Computed values

Crystal & Symmetry & Functional & Result \\
\hline
LiTlS & P3m1 & GGA-PBEsol & theoretical lowest direct bandgap 1.728 eV \\
ScPd$_{5}$As (scandium palladium arsenide) & P4/mmm & GGA-PBEsol & formation energy from the elements -0.73 eV/atom \\